With r2SCAN, we obtain for the (310) surface plane of F5 Nb2 O1 (I4/mmm) (remark: perhaps lowered by a distortion) a surface energy of 0.66 J/m².

With r²SCAN+rVV10, we obtain for the (11-1) surface plane of Cs3 P2 (C2/c) a surface energy of 0.24 J/m².